## LaCuSn (P63/mmc), electrons
HSE06 + spin-orbit coupling results
S (600 K, doping 1e+18 cm⁻³): -19 uV/K
S (600 K, doping 1e+19 cm⁻³): -19 uV/K
S (600 K, doping 1e+20 cm⁻³): -19 uV/K
S (600 K, doping 1e+21 cm⁻³): -20 uV/K